DFT results

- Sr₃RhCrO₆ [R3̄c]: r²SCAN net magnetization 0.00 μ_B/atom
- CoNi₃O₄ [Cmmm], +1% strain applied along the [001] axis: GGA-PBE net magnetization 1.07 μ_B/atom